1. SrMn₂BiO₆ [I4mm, no. 107], uniaxial strain ∥ [100]: -1.2%: r²SCAN magnetization M 0.7 Bohr magnetons per atom
2. spinel Y₂CdS₄, under 0.5 GPa: r²SCAN+D3(BJ)-ATM reciprocal of the direction-averaged inverse hole effective mass 0.560 m₀
3. Hf₃ZrO₈ [P4̄m2, no. 115], (100) biaxial strain, ε = +1%: PBE V/N 11 Å^3/atom
4. Cr₄S₃Se₃ [R3, no. 146], uniaxial strain ∥ [0001]: +1.6%: HSE06 calculated direct band gap 0.675 eV, maximum spin magnetic moment on a single atom 3.109 μ_B
5. BaCaTi₂O₆ [P4mm, no. 99], uniaxial strain ∥ [110]: -1%: PBE V/N 13 Å^3/atom
6. Ga₂Al₂PAs₃ [Cm, no. 8], uniaxial strain ∥ [100]: +2%: PBEsol reciprocal of the direction-averaged inverse hole effective mass 0.173 m₀, strain energy 3.293 meV atom⁻¹, uniaxial stress σ (positive in tension) 2.580 GPa
7. 2H-WSe2 [P63/mmc], +1.6% biaxial strain in the (0001) plane, other dimensions held: PBE+D3(BJ) lowest optical-branch frequency at the BZ center (negative for an imaginary mode) 23.81 cm-1, mean electronic dielectric constant ε∞ 13.07, direction-averaged n(0) 3.616; vs expt.: unstrained WSe2 (P63/mmc): refractive index = 4.5
8. In3P2As [Cm]: PBE (remark: doubtful: the gap is so narrow that the bands may be crossed or inverted) calculated direct band gap 0.120 eV